Calculations on GaAlBSb3 [Imm2] with revM06 yield a theoretical lowest direct bandgap of 1.921 eV.
Calculations on MoWS₃Se [P3m1] (+1.2% axial strain in the [0001] direction) with Hartree-Fock yield a theoretical lowest direct bandgap of 5.587 eV.
With HSE06, we obtain for Cd8S6SeTe [R3m] (-2% uniaxial strain along [0001]) a theoretical lowest direct bandgap of 0.646 eV, a total energy per atom referenced to zero strain of 2.297 meV atom⁻¹ and a stress along the uniaxial loading direction (positive for tension) of -1.341 GPa.
Calculations on Ti2SnS6 [P-3m1] with mBEEF yield a theoretical lowest direct bandgap of 0.887 eV.
With M06, we obtain for Be₄SeTe₃ [P4̄m2] a theoretical lowest direct bandgap of 3.508 eV.
With TASK, we obtain for Ca₄SSe₃ [Pmmm] a theoretical lowest direct bandgap of 3.452 eV.
With r2SCAN+D3(BJ)-ATM, we obtain for Tl6WO12 [R-3] (on the lattice of Sc6WO12) a theoretical lowest direct bandgap of 1.272 eV.
With HSE06, we obtain for Ag₂MgGeSe₄ [I4̄] (-0.8% axial strain in the [100] direction) a theoretical lowest direct bandgap of 1.602 eV, a total energy per atom referenced to zero strain of 0.150 meV atom⁻¹ and a stress along the uniaxial loading direction (positive for tension) of -0.230 GPa.